Crystal & Space group & System & Theory & Remark & Result \\
\hline
ordered Cu$_2$GeTe$_{0.5}$S$_{0.5}$Se$_2$ & Cm & periodic 1/1 multilayer & PBEsol+D3(BJ) & doubtful: it includes the strain energy of another functional's geometry & ΔE$_f$ -0.14 eV atom⁻¹ \\
Ir$_2$Sn$_2$SeS & P-1 & SL with (m, n) = (4, 4) & HSE06 & - & electron effective mass 2.43 mₑ \\